rigid-ion Morse (force field) gives a GeO4Ti(100) slab (No. 65) (6.4 Å thick film) a surface energy γ of 1.7 J/m2.
DFT-PBE predicts that a Ruddlesden-Popper Ba2O4Ru(001) slab (20.0 Å thick film) has a surface energy γ of 0.4 J/m2.
HSE06@PBE gives a MgO2(11-20) slab (No. 166) (7.9 Å thick film) an electron affinity χ of 1.7 eV.
DFT-PBEsol gives the (110) surface of CsCl-type LiPd (Pm-3m) (4.2 Å film) a theoretical energy band gap of 0.0 eV.